Computed values

formula	symmetry	method	bulk modulus [GPa]
orthorhombic Ba2BiAlTe5	Pnma	r²SCAN	24